Calculated properties

Mg2InBi [P4/mmm], As_Bi defect, 1 out of 8 by r²SCAN → substitution energy -0.3 eV
Zr5Pb3Sn [P63/mcm], Al_Sn defect, 1 out of 4 by OFR2 (remark: doubtful: it includes the strain energy of another functional's geometry) → substitution energy 0.0 eV
TiNbSi [P31m], Mg_Ti defect, 1 out of 9 by HSE → substitution energy 0.9 eV
D019 Ni3In, Y_In defect, 1 out of 6 by HSE (remark: doubtful: it includes the strain energy of another functional's geometry) → substitution energy -0.5 eV